{"compound": "the aqueous cleavage of the Si-N bond of Si(OH)F2-NHSiH3 (a cluster model of silicon nitride) by H3PO4 with H3O⁺", "system": "3 further explicit waters, etchant at 1 mol/L, its parts already together, associative path", "method": "LC-ωPBE-D3(BJ)/SMD//B3LYP-D4", "remark": "this method missed its lab check; ωB97M-V's Si-N barriers are far below those from measured etch rates", "ΔG‡(25 °C, largest rise from reactants or any earlier minimum) [kJ/mol]": 55.7, "log10 of the Eyring rate constant per bond (s⁻¹) at 25 °C and 1 M preassociated etchant": 3.0}
{"compound": "freestanding (001)-oriented ZrO2 thin film 6 cation layers thick, cut from the ferroelectric orthorhombic Pca2_1 phase", "system": "polar axis along c, 1×2 cell of 53 Å² with 1 Be on Zr sites in the middle layers, 1 O vacancy, and 2 each of OH⁻ added on the positive face and H⁺ on the negative face", "method": "r2SCAN+rVV10", "remark": "not checked against measurements; includes a rearrangement of a face", "dopant solution energy per Be atom, wurtzite BeO consumed and monoclinic ZrO2 released [eV per Be]": 1.611}
{"compound": "the reaction N2H4* → 2 NH2* on Mo(321) precovered with 10.8 F per nm²", "system": "1.11 nm² cell", "method": "harmonic transition-state theory on rev-vdW-DF2", "remark": "this method missed its lab check on clean surfaces' barriers; the layer rearranges into a higher form than its reference, and a lower one may exist", "log10(kf/s⁻¹) at 200 °C": 6.2, "log10(kf/s⁻¹) at 300 °C": 7.4, "log10(kf/s⁻¹) at 400 °C": 8.3}
{"compound": "ZrHfO4", "space_group": "Pc, No. 7", "system": "nitrogen incorporated on the oxygen sublattice neighboring yttrium incorporated on the zirconium sublattice (N_O–Y_Zr), ordered alloy, lowest-energy configuration for each charge state", "method": "r²SCAN", "remark": "the supercell may bias an open shell's anisotropy; not checked against measurements", "P_min (q = +1, EF at VBM), lowest principal value of the elastic dipole tensor Pij (P > 0 for expansion) [eV]": 7.6, "second-largest principal value of the elastic dipole tensor Pij at q = +1 with the Fermi level at the valence band edge (positive sign for expansion) [eV]": 15.2, "highest elastic dipole principal value for the defect with charge +1, Fermi level at the top of the valence band (expansion positive) [eV]": 23.3}